PBEsol + non-self-consistent spin-orbit coupling on rescaled r2SCAN geometries run on tantalum (Ta) [Im-3m], free-standing 0.98 nm diameter [111] nanowire, 12 atoms per unit cell (remark: functionals differ widely on its moments) finished: N(EF) = 1.49 states/(eV atom)
ωB97M-V//ωB97X-D3(BJ) run on appearance of F⁺ from gaseous C3F6 under electron impact (co-products: CF3CFCF + 2 e⁻), parent molecule: hexafluoropropene finished: 0 K thermochemical threshold energy = 22.92 eV
ωB97M-V//r2SCAN+rVV10 run on Pt(MeCp)Me3 adsorbed on AlN(0001), with NH2 on three in four of the top Al atoms and NH3 on the rest, undissociated, 1.00 molecules/nm² (remark: not checked against measurements; the slab has an unscreened polarization field) finished: E_slab+ads − E_slab − E_ads,free = -0.70 eV
HSE06 on r2SCAN geometries run on amorphous InGaZnO4 of low density (5.53 g/cm³), O atom (bonded to 2 Ga and 1 Zn; 3.72 Å from the defect) at an O vacancy (charge +2; the missing O was bonded to 1 In, 1 Ga and 1 Zn; nearest metals Ga at 2.0 Å, Zn at 2.1 Å, In at 2.3 Å, Ga at 2.6 Å and Ga at 3.3 Å) (remark: such values missed their lab check; a learned potential made the glass; includes a lasting rearrangement of the glass) finished: NQCC C_Q for ¹⁷O = 5.50 MHz